First-principles data

| Formula | Symmetry | Case | Functional | Remark | Result |
|---|---|---|---|---|---|
| monoclinic Fe<sub>4</sub>Co<sub>5</sub>Ge(110) | C2/m | - | DFT (r2SCAN) | - | work function φ 4.50 eV |
| orthorhombic Cr<sub>3</sub>C<sub>2</sub>(130) | Cmcm | - | DFT (r2SCAN) | - | surface energy σ 1.96 J/m² |
| tetragonal Ti<sub>2</sub>NbGe<sub>2</sub> | P4/mbm | - | DFT (r2SCAN) | - | crystal density 6.87 g/cm^3; E<sub>compound</sub> − E<sub>competing</sub> phases 19 meV per atom; cohesive energy 5.39 eV per atom; DOS at the Fermi level 0.47 per eV per atom |
| tetragonal Hf<sub>3</sub>TiO<sub>8</sub> | I-42m | - | hybrid DFT (HSE06) | - | calculated electronic band gap 5.16 eV |
| monoclinic Y<sub>4</sub>C<sub>7</sub> | P2<sub>1</sub>/c | interstitial O atom | r2SCAN, against HSE06's band edges | - | donor CTL below the CB minimum 0.17 eV |
| cubic V<sub>6</sub>CrSi | Pm-3 | - | DFT (r2SCAN) | - | total magnetic moment per atom 0.02 μ_B/atom |
| triclinic YCoW<sub>2</sub>O<sub>8</sub> | P-1 | - | r2SCAN+U | the magnetic order is undecided | max. atomic moment 2.58 μ_B; net magnetization 0.17 T; lowest energy among non-FM spin configurations, referenced to FM -21 meV per magnetic atom |
| α-AgVO<sub>3</sub> | - | - | hybrid DFT (HSE06) | - | calculated minimum vertical gap between the valence and conduction bands 3.34 eV; calculated band-gap energy (incl. SOC) 3.08 eV |